Computed values

Nb substituting for Mo (site 2 of 4) in Ta2Mo3 (space group P4/mmm) (16.7% Nb) was studied in HSE06, where its electronic DOS in a window of about ±0.4 eV centered on the Fermi energy equals 0.622 states/eV per atom.
Within r²SCAN, a neutral tin vacancy defect (Vac_Sn) in SnZnGe2O6 (space group R3, #146) (40-atom supercell) is found to have an electronic DOS in a window of about ±0.4 eV centered on the Fermi energy of 0.014 states/eV per atom.
Ba2AgSn2 (space group C2/m) was studied in r²SCAN (remark: doubtful: this method may have relaxed the cell to another structure than the given one), where its electronic DOS in a window of about ±0.4 eV centered on the Fermi energy equals 0.519 states/eV per atom.
the Ta-W compound Ta5W3 (space group P4/mmm, #123) was studied in r²SCAN, where its electronic DOS in a window of about ±0.4 eV centered on the Fermi energy equals 0.878 states/eV per atom.
Within HSE06, V8Al4CN3 (space group P-3m1, #164) is found to have an electronic DOS in a window of about ±0.4 eV centered on the Fermi energy of 0.442 states/eV per atom, a Voigt–Reuss–Hill shear modulus of 136.6 GPa, a Hill-averaged Young's modulus of 333.3 GPa, a C11 of 354.0 GPa, a C12 of 64.57 GPa and a C13 of 152.6 GPa.
Within HSE06, titanium-site molybdenum (Mo_Ti) in Cu3Au-type TiIr3 (1-in-8 replacement) is found to have an electronic DOS in a window of about ±0.4 eV centered on the Fermi energy of 0.444 states/eV per atom.
Within PBEsol, a neutral hafnium vacancy defect (Va_Hf) (site 3 of 3) in Hf3VC2As2 (space group P3m1, #156) (32-atom supercell) is found to have an electronic DOS in a window of about ±0.4 eV centered on the Fermi energy of 0.462 states/eV per atom.
ordered Ta1.5Nb0.5WRu (space group Pmm2, #25) was studied in HSEsol, where its electronic DOS in a window of about ±0.4 eV centered on the Fermi energy equals 0.306 states/eV per atom.